Task: estimate the derived from AMSET without the carriers' screening of phonons (r2SCAN's bands fitted to HSE06's, with spin-orbit coupling), and from the phonons' Boltzmann equation (r2SCAN) result for Cu2S (P43212) (temperature: 300).
Answer: peak figure of merit with holes at 600 K for the lattice scaled from 300 K 1.67

Task: estimate the DFT-r2SCAN result for Fe3GeMg2N8Si2 (P1).
Answer: lead of parallel spins over the best other order -246 meV per magnetic atom

Task: estimate the r2SCAN+D4 result for GeSbSi (R-3m).
Answer: bulk modulus 34 GPa

Task: estimate the DFT-r2SCAN result for potassium tantalum molybdenum oxide (K8TaMo7O24) (Pm-3m).
Answer: volume 12.1 Å³ per atom

Task: estimate the the Bethe-Salpeter equation (on r2SCAN's bands) result for MgNaScSe2Te (R3m) (gap: G0W0).
Answer: binding energy of the lowest singlet exciton by the Bethe-Salpeter equation 0.286 eV, separation of the first bright exciton from the lowest singlet 22 meV, separation of the lowest singlet from the first that isn't dark 22 meV, total oscillator strength of the first bright exciton 1.72 per nm³, best-polarised oscillator strength of the first bright exciton 2.6 per nm³ and height of the lowest singlet exciton above the lowest triplet 17.9 meV

Task: estimate the DFT-HSE06 result for zinc beryllium oxide (ZnBe2O3) (Imm2) (temperature: 300).
Answer: lattice thermal conductivity along c at 300 K by the Boltzmann equation in HSE06 36.50 W/(m K)

Task: estimate the DFT-r2SCAN result for Ge4O4Se5SiTe (C2221).
Answer: bulk modulus 10 GPa

Task: estimate the r2SCAN+U+rVV10 result for chromium vanadium oxide (Cr3VO6) (R3).
Answer: volume 9.8 Å³ per atom

Q: What does r2SCAN+rVV10 give for gallium niobate (C2/m)?
A: The net magnetic moment is 0.00 μB per atom.

Q: What does r2SCAN+U give for the (111) surface of K3CuO3 (P42/mnm)?
A: The surface energy is 0.43 J/m².

Task: estimate the PBEsol with the coupling to phonons result for intermetallic TiNb4MoSn2 (P-4m2).
Answer: Sommerfeld coefficient γ 72.02 mJ/(mol K²)

Task: estimate the DFT-r2SCAN result for Ni2MnS3 (P-3m1).
Answer: shear modulus 63 GPa and Young's modulus 156 GPa